- RhZn2Ga(11-20) surface (P63/mmc, hexagonal), 10.4 Å film: PBEsol surface energy γ 1.32 J m⁻²
- ordered CaGa1.5Al0.5(0 1 0) surface (Cm, monoclinic), 6.7 Å film: PBEsol surface energy γ 0.99 J m⁻²
- 3R-CaGe2(11-20) surface, 7.9 Å film: PBEsol surface energy γ 1.00 J m⁻²
- Y2Pd2In(1 0 0) surface (P4/mbm, tetragonal), 3.8 Å film: r2SCAN+SOC surface energy γ 1.37 J m⁻²
- Pd2CuIn(1 0 0) surface (I4/mmm, tetragonal), 8.1 Å film: r2SCAN+SOC surface energy γ 1.44 J m⁻²
- GaBP2(11-20) surface (P3m1, trigonal), 3.5 Å film: MS0 (remark: doubtful: it includes the strain energy of another functional's geometry) surface energy γ 0.41 J m⁻²
- HgZnSSe (Pm), (010) surface, 10.1 Å film: vdW-DF2 (remark: doubtful: it includes the strain energy of another functional's geometry) surface energy γ 0.23 J m⁻²
- SrMnIrP2(1 0 0) surface (I-4m2, tetragonal), 3.9 Å film: PBEsol surface energy γ 1.37 J m⁻²
- LiSbS (P21/m), (010) surface, 10.9 Å film: HISS+SOC (remark: doubtful: it includes the strain energy of another functional's geometry) surface energy γ 0.49 J m⁻²
- InGaAl2N4 (C2/m), (010) surface, 6.0 Å film: r2SCAN surface energy γ 2.16 J m⁻²
- InGeTe3(0 1 0) surface (P21/m, monoclinic), 10.6 Å film: LDA surface energy γ 0.44 J m⁻²
- YbNiAl(10-10) surface (P-62m, hexagonal), 17.1 Å film: HSE06 (remark: doubtful: it includes the strain energy of another functional's geometry) surface energy γ 1.07 J m⁻²
- ordered In0.2Ga0.2Al0.6P(0 1 0) surface (Imm2, orthorhombic), 7.8 Å film: optB88-vdW (remark: doubtful: it includes the strain energy of another functional's geometry) surface energy γ 0.99 J m⁻²
- FeRhAl2(1 1 0) surface (P4/mmm, tetragonal), 4.1 Å film: BEEF-vdW (remark: doubtful: it includes the strain energy of another functional's geometry) surface energy γ 1.94 J m⁻²
- MgCdSSe (P3m1), (11-20) surface, 6.3 Å film: r2SCAN surface energy γ 0.49 J m⁻²
- La6AlSb2(10-10) surface (P-62m, hexagonal), 14.7 Å film: rMS-RPBEl (remark: doubtful: it includes the strain energy of another functional's geometry) surface energy γ 0.72 J m⁻²
- α-PbO2(0 1 0) surface (Pbcn, orthorhombic), 5.9 Å film: PBEsol surface energy γ 0.97 J m⁻²
- BaB6(3 1 1) surface (Pm-3m, cubic), 5.1 Å film: PBEsol surface energy γ 2.27 J m⁻²
- L12 NbRu3(3 1 1) surface, 7.0 Å film: SOGGA (remark: doubtful: it includes the strain energy of another functional's geometry) surface energy γ 3.29 J m⁻²
- CaYS2 (P4/mmm), (110) surface, 8.3 Å film: r2SCAN surface energy γ 0.59 J m⁻²
- Au3Cu (R-3m), (11-20) surface, 8.5 Å film: BEEF-vdW (remark: doubtful: it includes the strain energy of another functional's geometry) surface energy γ 0.98 J m⁻²
- K2Sn3Te5(1 0 0) surface (C2/m, monoclinic), 20.4 Å film: SCAN (remark: doubtful: it includes the strain energy of another functional's geometry) surface energy γ 0.16 J m⁻²
- Ti5IrGa2(1 0 0) surface (I4/mmm, tetragonal), 11.3 Å film: HSE06 (remark: doubtful: it includes the strain energy of another functional's geometry) surface energy γ 1.98 J m⁻²
- Sc5Ag4Zn(1 0 1) surface (P4/mmm, tetragonal), 13.2 Å film: MACE-MPA-0 (machine-learned potential) surface energy γ 1.34 J m⁻²